Calculations on Al substituting for In (next to 6 Au and 4 Cu) in Au3CuIn2 in P4mm (1 in 8) with r2SCAN yield a lattice constant a of 3.574 Å, a c-axis lattice parameter of 8.463 Å, a mean distance between the dopant and its 10 nearest neighbours of 2.775 Å and a volumetric strain based on volume per atom of -1.830 %.

With r²SCAN+rVV10, we obtain for Hf3Sn2S5Se5 in P3m1 a lattice constant a of 3.710 Å and a c-axis lattice parameter of 30.39 Å.